PBEsol run on Cr2TiS4 [C2/m], (001) surface, 15.8 Å film finished: surface energy γ = 0.40 J/m²